Computed values

1. Li4Ge2S5O (space group No. 8): SG4 (remark: doubtful: it includes the strain energy of another functional's geometry) mixing energy relative to Li2GeO3 and Li2GeS3 in the Imm2 structure 76.23 meV/atom
2. Li2GeSO2 (space group No. 9): SG4 (remark: doubtful: it includes the strain energy of another functional's geometry) mixing energy relative to Li2GeO3 and Li2GeS3 in the Imm2 structure 96.38 meV/atom